Computed values

Calculations on LaLu3S6 (P2_1/m, #11) with G0W0 with spin-orbit coupling yield a theoretical band gap Eg of 2.23 eV.

With r²SCAN+U, we obtain for Na3Cu2FeO6 (C2/m, #12) a maximum local magnetic moment of 3.86 μ_B, a saturation magnetization of 0.00 T and an energy of the lowest non-ferromagnetic order relative to the ferromagnetic state of -7 meV per magnetic atom.

Calculations on Bi2O2(SO4) (C2/c, #15) with HSE yield a magnetization M of 0.00 Bohr magnetons per atom.

With r²SCAN, we obtain for the (101) surface of Zn2SiS4 (I-42m) an E_vac − E_VBM of 6.54 eV.

Calculations on Ba2AlGe2 (Ibam) with r²SCAN yield a volume per atom of 32.2 A^3/atom.

Calculations on LiGe2N3 (Cmc21) (temperature: 300) with Boltzmann equation in the hybrid HSE06 yield a mean phonon thermal conductivity at 300 K from Boltzmann transport with the HSE06 hybrid functional of 48.14 W/mK, a lowest directional lattice thermal conductivity at 300 K from the Boltzmann transport equation with HSE06 of 37.63 W/mK, an anisotropy factor κ_lat(max)/κ_lat(min) at T = 300 K from the BTE with the HSE06 hybrid functional of 1.51, an average fractional linewidth Γ/ω at T = 300 K from the HSE06 phonon BTE of 0.50 % and an off-diagonal share of the lattice thermal conductivity at 300 K in an HSE06 BTE calculation of 0.00 %.

Calculations on Ge5Te6 (P-3m1, #164) (temperature: 300, grain: 20) with Boltzmann equation in r²SCAN+rVV10 (remark: without scattering by electrons; metallic, and in good metals electrons carry most of the heat; the lattice part leaves out scattering by electrons, so may be too high) yield an average lattice thermal conductivity at 300 K from the Boltzmann transport equation with r2SCAN of 1.71 W/mK and an average lattice thermal conductivity at 300 K for a grain size of 20 nm (r2SCAN+rVV10) of 1.16 W/mK.

With r²SCAN+rVV10, we obtain for Mg2CdZnS4 (I-42m, #121) a lattice thermal conductivity along the most conductive direction at 300 K (BTE, r2SCAN) of 10.53 W/mK.

Calculations on calcium thiogallate (P2_1/c, #14) with Boltzmann equation in r²SCAN yield a proportion of κL due to wave-like phonon tunnelling at 300 K (Boltzmann equation, r2SCAN) of 45.24 % and a mean relative phonon linewidth at 300 K (r2SCAN) of 4.0 %.

Calculations on LuP3O9 (Cc) with r²SCAN yield a density ρ of 3.69 g cm⁻³, a decomposition energy ΔEd (compound minus competing phases) of 11 meV per atom and a crystal binding energy relative to isolated atoms of 5.79 eV per atom.

With r²SCAN, we obtain for a (110)-oriented surface of Fe4RhSi (P4/mmm, #123) a surface energy per unit area of 2.10 J m⁻².

Calculations on a (001)-oriented surface of Ba5GeBr4 (I4/m, #87) with r²SCAN yield an electron work function of 1.69 eV.